First-principles data

MoCrPt14 (#123), neutral Cr_Pt center (site 3 of 5), 32-atom supercell by r²SCAN => mean outward NN displacement Δr around the defect -0.028 Å, largest displacement of a host atom 0.069 Å
TaMoS2Se2 (#10), 2D form, 3-layer-thick film by r2SCAN+D3(BJ) => cleavage energy E_cl 0.47 J/m²
NaIn3 (#221), neutral V_In center, supercell size: 32 atoms, chemical potential limit: In-rich by r2SCAN+D3(BJ)-ATM => E_f 0.60 eV
W2CoPt (#139), (100)-oriented surface, film thickness 5.6 Å by HSE => E_vac − E_F 4.53 eV
orthorhombic potassium niobium oxide, neutral O_i center, 30-atom supercell by mTASK => computed largest E_g near the Fermi energy 2.684 eV, computed electronic gap between occupied and empty levels 2.684 eV
W2OF8 (C2/m) by rVV10 => DOS within ~0.4 eV of E_F 0.490 states/eV per atom
rock-salt BaO (Fm-3m), Ce substituting for Ba, 6.25% Ce by GGA-PBEsol (remark: doubtful: the moment doesn't fit the electron count, so bands are partly filled on this k-mesh) => cell spin magnetic moment 1.059 Bohr magnetons, largest on-site spin moment 0.566 Bohr magnetons
ZrAgInSn (#47) by HSE => computed band gap E_g 0.00 eV